Sn3N2 (tin(II) nitride) (P-3m1, no. 164); r²SCAN+rVV10; ΔHf 0.4 eV atom⁻¹
B6As (boron subarsenide) (Cmcm, no. 63); r²SCAN+rVV10; ΔHf -0.2 eV atom⁻¹
cobalt aluminum sulfide Co2Al2S5 (Pm, no. 6); r²SCAN+rVV10; ΔHf -0.9 eV atom⁻¹
Cr2GeO5 (Cc); r²SCAN+U; ΔHf -2.2 eV atom⁻¹
PbSb2Te4 (P-3m1, no. 164), non-spin-polarized; r2SCAN; ΔHf -0.2 eV atom⁻¹
Sr2ZrReO6 (I4/m); r2SCAN; ΔHf -3.0 eV atom⁻¹
AgCo(SeO3)2 (R3, no. 146); r²SCAN+U; ΔHf -0.8 eV atom⁻¹
Zr3N4 (zirconium(IV) nitride) (P63/m, no. 176); r2SCAN; ΔHf -1.6 eV atom⁻¹
InGa5N4 (P-4m2); r2SCAN; ΔHf -0.3 eV atom⁻¹
NaCuO2 (Fd-3m); r²SCAN+U; ΔHf -1.1 eV atom⁻¹
Cs2TlNiBr3Cl3 (I4/mmm); r2SCAN; ΔHf -1.4 eV atom⁻¹
nickel palladium selenide Ni3Pd5Se2 (P1, no. 1); r2SCAN; ΔHf -0.1 eV atom⁻¹
manganese scandium oxide MnScO3 (Cm, no. 8); r2SCAN; ΔHf -3.0 eV atom⁻¹
IrTeF7 (C2, no. 5); r²SCAN+rVV10; ΔHf -1.9 eV atom⁻¹
gallium aluminum arsenide Ga2AlAs3 (Imm2, no. 44); r2SCAN; ΔHf -0.5 eV atom⁻¹
LiBe4In4Al5Si6N20 (Pc, no. 7); r2SCAN; ΔHf -1.1 eV atom⁻¹
ZrMoBC (Cmcm, no. 63); r2SCAN; ΔHf -0.7 eV atom⁻¹
Ni2FeSbO6 (R3); r²SCAN+U; ΔHf -1.5 eV atom⁻¹
wurtzite lithium fluoride; r2SCAN; ΔHf -3.1 eV atom⁻¹; vs expt.: LiF (Fm-3m): formation enthalpy = -612 kJ/mol, or -3.17 eV/atom (standard enthalpy)
BaSrYNbO6 (F-43m); r2SCAN; ΔHf -3.4 eV atom⁻¹
Ba3Ni2O5 (Pmma); r²SCAN+U; ΔHf -2.1 eV atom⁻¹
lanthanum manganese cadmium phosphide La2MnCd2P4 (P21/m, no. 11); r2SCAN; ΔHf -1.0 eV atom⁻¹
lanthanum zinc nickel sulfide La2ZnNiS6 (Pc, no. 7); r²SCAN+rVV10; ΔHf -1.5 eV atom⁻¹
indium titanium tungsten nitride In8Ti7W9N16 (P4/nmm, no. 129), non-spin-polarized; r2SCAN; ΔHf -0.9 eV atom⁻¹